Within r²SCAN, Sc₂P₃N₇ (P-42₁m) (remark: signs depend on the cell's orientation) is found to have a d14 coefficient of 5.8 pC/N and a d36 coefficient of 2.4 pC/N.